Simulation summary

1. amorphous InGaZnO4, Ga atom (bonded to 4 O; 3.78 Å from the defect) at an O vacancy holding two H (charge 0; as two H on metals; the missing O was bonded to 2 Ga and 1 Zn; nearest metals Ga at 1.7 Å, Ga at 1.9 Å, Zn at 2.0 Å, Zn at 3.8 Å and In at 3.9 Å): r2SCAN meta-GGA (remark: such values missed their lab check; a learned potential made the glass) C_Q(⁷¹Ga) 10.4 MHz, ηQ 0.35